r2SCAN meta-GGA predicts that the yttrium titanium nitride YTiN2 (No. 129) has a volume of 13.2 Å³ per atom.
r2SCAN meta-GGA gives the lanthanum palladium antimonide LaPdSb (No. 216) a volume of 26.6 Å³ per atom.
r2SCAN+rVV10 gives CuTiSbS4 (No. 62) a volume of 20.0 Å³ per atom.
r2SCAN+rVV10 gives the rhodium zirconium telluride RhZrTe4 (No. 31) a volume of 27.7 Å³ per atom.
r2SCAN meta-GGA gives Ta3Cr2Be12C10 (P4/mmm) a volume of 8.1 Å³ per atom.
r2SCAN+rVV10 predicts that Pd3AgAuZn4Al (P4mm) has a volume of 14.4 Å³ per atom.
r2SCAN+rVV10 predicts that Zn2OS (No. 160) has a volume of 15.3 Å³ per atom.
GGA-PBEsol gives TiIn intermetallic (No. 123) a volume of 18.4 Å³ per atom.